We ran DFT-LDA on YHBrI in No. 186 and found that its bulk modulus is 34 GPa.
We ran GFN1-xTB (tight binding) on Ga₃Al₂As₄Sb in No. 160 and found that its bulk modulus is 59 GPa.
We ran GGA-PBEsol on ScNaF₄ in No. 123 and found that its bulk modulus is 84 GPa.
When BeMgCd₂Se₄ in No. 111 is calculated with MACE-MPA-0 (machine-learned potential), the bulk modulus is 49 GPa.
We ran PET-OMAD-S (machine-learned potential) on MgPb3Sn2S6 in P3m1 and found that its bulk modulus is 58 GPa.
We ran GFN1-xTB (tight binding) on Ti₇Au in No. 123 and found that its bulk modulus is 150 GPa.
We ran GGA-PBEsol on CuGeBi in No. 156 and found that its bulk modulus is 56 GPa.
We ran GGA-PBEsol on Y₃Sc₃PtSi₂ in No. 189 and found that its bulk modulus is 85 GPa.
When In3AlAs2Sb2 in P3m1 is calculated with PET-OMat-S (machine-learned potential), the bulk modulus is 43 GPa.
We ran PET-OMat-S (machine-learned potential) on Nb₄SiGeC₂ in No. 187 and found that its bulk modulus is 194 GPa.
We ran GGA-PBEsol on Hg₃ZnSe₂Te₂ in No. 25 and found that its bulk modulus is 48 GPa.
We ran GGA-PBEsol on RhCu₂In in No. 123 and found that its bulk modulus is 166 GPa.